First-principles data

MnFe<sub>4</sub>Ni(010) in Amm2 (film thickness 4.2 Å) was studied in HSE06, where its electronic DOS in a window of about ±0.2 eV centered on the Fermi energy equals 0.215 states/eV per atom, its degree of spin polarisation around E<sub>F</sub> equals 35.51 % and its highest spin moment of any atom equals 4.149 Bohr magnetons.